Calculated properties

Task: estimate the r²SCAN result for Sc2AuGe2 [P4/mbm].
Answer: real dielectric function ε1(633 nm) 4.7 and optical dielectric constant (imaginary part, 633 nm) 22

Q: What does r²SCAN give for Fe12SiB5 [Immm]?
A: The maximum ρλ over the transport axes is 17.6 ×10⁻¹⁶ Ω m² and the transport spin polarization is 51 %.